Calculated properties

- Tl2CdBr2Cl2 (Ama2, #40): G0W0 with spin-orbit coupling calculated VBM–CBM gap 4.48 eV
- Ba3Si2As4 (C2/c): HSE06 calculated lowest direct bandgap 1.40 eV
- Mn2Fe(CN)6 (P-31m, #162), Ni_i center: r2SCAN Eb of one added Ni atom -1.19 eV, ΔV on adding one Ni atom 3.4 Å3, change in total cell magnetisation on addition of one nickel atom 0.00 μ_B
- Cu2BeGeTe4 (I-4): r2SCAN bulk modulus B0 57 GPa
- AgInSeS (I212121, #24): HSEsol calculated lowest direct bandgap 1.15 eV, ρ_calc 5.45 g/cm³, energy above the convex hull of competing phases 4 meV atom⁻¹
- Ca3As4 (Fdd2, #43): r2SCAN+rVV10 ρ_calc 4.08 g/cm³, energy above the convex hull of competing phases 3 meV atom⁻¹, E_coh 3.82 eV per atom
- YPb2 (I4/mmm), (001) surface: RPBE nitrogen adsorption energy calculated with the RPBE functional -0.65 eV
- Hf4SiN3 (P63/mmc, #194), Fe_i center: r2SCAN (remark: with the framework broken) Eb of one added Fe atom 0.48 eV
- AuCu3-type NpPd3: r2SCAN net spin moment 0.00 μ_B/atom
- W3B2 (P4/mbm, #127): r2SCAN ρ_calc 16.58 g/cm³, energy above the convex hull of competing phases 34 meV atom⁻¹, E_coh 7.53 eV per atom, DOS at EF 0.40 per eV per atom
- Ag2ZnGa (Pmm2): r2SCAN ρ_calc 8.89 g/cm³, energy above the convex hull of competing phases 42 meV atom⁻¹, E_coh 2.50 eV per atom, DOS at EF 0.26 per eV per atom
- Heusler Ru2MnSi: r2SCAN, Reuss's bound at 300 K Reuss bulk modulus KR at room temperature (r2SCAN) 247.8 GPa
- Mg8Cd7SnO16 (P-1, #2): r2SCANh calculated Eg^SOC 1.67 eV, ρ_calc 6.24 g/cm³, energy above the convex hull of competing phases 140 meV atom⁻¹
- åkermanite-type Ba2MnGe2O7: HSE06 average volume per atom 16.8 Å^3/atom
- MgHg2CdTe4 (I-42m, #121): r2SCAN+rVV10 average volume per atom 34.3 Å^3/atom
- Bi4SeS5 (C2/m, #12), (001) face: RPBE (remark: relaxed again to a volume 14% larger than its try's) hydrogen adsorption energy calculated with the RPBE functional 0.22 eV